Simulation summary

* tetragonal ZnAl2GeN4 (space group I-42m, #121): HSE06 frequency of the most intense Raman mode above 50 cm⁻¹ calculated with HSE06 761 cm⁻¹, HSE06-calculated scattering efficiency S of the strongest Raman band above 50 cm⁻¹ 66.7 10⁻⁹ per cm and steradian, sum of HSE06 scattering efficiencies of all Raman peaks above 50 cm⁻¹ excluding longitudinal optical phonons 139.2 10⁻⁹ per cm and steradian, integrated intensity of the strongest Raman mode normalized to the total spectral area, calculated with HSE06 48 %, HSE06 maximum zone-center phonon frequency without the non-analytical term correction 761 cm⁻¹